Computed values

| crystal | method | remark | result |
|---|---|---|---|
| L12 Pt₃Ag(111) | DFT-r2SCAN | - | surface energy 1.44 J/m² |
| wurtzite-stannite Cu₂CdSiS₄(110) | DFT-r2SCAN | on (110), next to Cd and S | barrier to splitting gaseous H2 in r2SCAN 1.108 eV; barrier to splitting adsorbed H2 in r2SCAN 1.17 eV; transition-state energy for splitting H2 in r2SCAN 1.11 eV; energy of H2's fragments side by side in r2SCAN 0.91 eV |